ωB97X-D3(BJ) run on gaseous MoH(OH)Cl4 finished: magnitude of the dipole moment = 0.21 D